Calculated properties

- silicon (111) surface, initially bare with a (2×2) adatom and rest-atom structure, with 10.4 × 10¹⁴ H atoms/cm² adsorbed, cell area 1.53 nm²: r²SCAN+rVV10 (remark: a rebuilt layer, which a real surface needn't reach; from a provisional projection) mean ICOHP of the intact back bonds to Si before the modification (surface Si bonded to 1 H of the added atoms) -5.18 eV, mean ICOHP of the intact back bonds to Si after the modification (surface Si bonded to 1 H of the added atoms) -5.55 eV